Calculations on an Al atom (bonded to 4 O at 1.80 to 2.18 Å and 1 S at 2.33 Å; bonded to the added S; 1.5 Å into the amorphous Al2O3 from the interface) at an O vacancy with added S (charge 0; 0.4 Å into the amorphous Al2O3 from the interface) in a stack of bilayer of a-Al2O3 on top of a-In3GaZn2O8 with DFT-HSE06 (remark: one small model of the interface; includes a wider rearrangement of the stack) yield a ground-state intrinsic atomic orbital charge q_IAO of Al of 1.22 e.